MgZnS2 (11-20) [P3m1, No. 156], 9.7 Å film / DFT (r2SCAN) / IP 6.46 eV
calcium pyroniobate (110) [C2/m, No. 12], 10.9 Å film / r2SCAN+rVV10 / IP 6.94 eV
KHBr2 [I4/mcm], (100) surface, 14.5 Å film / SCAN / IP 7.01 eV
LaNbO4 [P2/c], (010) surface, 17.0 Å film / DFT (PBEsol) / IP 6.81 eV
LiLa2O3H [Immm], (010) surface, 3.7 Å film / DFT (r2SCAN) / IP 4.79 eV
Ba2CN2I2 (010) [C2/m, No. 12], 9.5 Å film / vdW-DF2 / IP 5.16 eV
indium monophosphide (100) [P4_2/mnm, No. 136], 10.8 Å film / hybrid DFT (HSE06) / IP 5.68 eV [experimental value: InP (F-43m): ionisation energy 5.65 eV ((100) face, cleaned and annealed surface, UV photoemission)]
Ca2HfPbO6 (010) [P2_1/c, No. 14], 11.6 Å film / hybrid DFT (HSE06) / IP 7.15 eV
HgSbTeI [Cm], (010) surface, 10.6 Å film / DFT (LDA) / IP 5.10 eV
HgSnSe (11-20) [P3m1, No. 156], 4.1 Å film / hybrid DFT (HSE06) / IP 5.24 eV
K2Li2ThS4 [C2/m], (010) surface, 4.1 Å film / DFT (r2SCAN) / IP 4.91 eV
Ca2WO5 (001) [C2, No. 5], 16.1 Å film / hybrid DFT (HSE06) / IP 6.30 eV
In5As4Sb (100) [Imm2, No. 44], 8.7 Å film / optB86b-vdW / IP 4.94 eV
Ag2CdSiSeTe3 (010) [Cm, No. 8], 4.4 Å film / TASK / IP 5.36 eV
NaSO4 (001) [P-1, No. 2], 17.3 Å film / SOGGA / IP 6.99 eV
ZrBrCl [P21/m], sheet, 1 layer / rVV10 / IP 4.67 eV
FeCr2Se4 (010) [C2/m, No. 12], 9.0 Å film / DFT (r2SCAN) / IP 5.03 eV
Ga2AlSb3 [Cmc21], (100) surface, 6.5 Å film / HSEsol / IP 5.42 eV
Ga4AlN2P3 [R3m], (11-20) surface, 5.4 Å film / HSE12s (remark: doubtful: this k-mesh is coarse for a metal) / IP 5.86 eV
Rb2CuAuCl6 (100) [I4/mmm, No. 139], 7.0 Å film / DFT (PBEsol) / IP 6.18 eV
CsLi2Sb (100) [Pmmn, No. 59], 19.1 Å film / DFT (LDA) / IP 3.13 eV
Sc2InN3 [Pmmn], (010) surface, 4.5 Å film / r2SCAN+SOC / IP 3.95 eV
Cd2HgS3 [Cmc21], (100) surface, 18.6 Å film / N12 / IP 5.64 eV
AcHO2 (100) [P2_1/m, No. 11], 17.3 Å film / TASK / IP 4.31 eV